Calculated properties

When CuNbO$_{4}$(11-1) surface in P2/c (on: anion) is calculated with r2SCAN, the ΔE_H* (anion site) is -2.09 eV.
We ran r²SCAN+U on the (10-1) surface of CuMo2O7 in P-1 (on: anion) and found that its ΔE_H* (anion site) is -0.81 eV.
When K$_{7}$Mo$_{3}$O$_{13}$(100) surface in P-1 (on: anion) is calculated with r²SCAN+U, the ΔE_H* (anion site) is -2.81 eV.
We ran r²SCAN+U on Ti$_{9}$W$_{2}$O$_{24}$(131) surface in C222 (on: anion) and found that its ΔE_H* (anion site) is -1.09 eV.
We ran r2SCAN on LuBiMg$_{2}$O$_{6}$(11-20) surface in R3 (on: anion) and found that its ΔE_H* (anion site) is -2.68 eV.
We ran r²SCAN+U with 0 eV on Fe on Lu$_{6}$FeV$_{5}$O$_{24}$(100) surface in I-4m2 (on: anion, u: Fe 0) and found that its ΔE_H* (anion site) is -1.70 eV.
We ran r2SCAN on the (010) surface of CuIn4Nb5O20 in P2/c and found that its ΔE_H* (anion site) is -2.37 eV.
We ran r2SCAN on BiAlSn$_{6}$O$_{16}$(100) surface in P2 and found that its ΔE_H* (anion site) is -1.74 eV.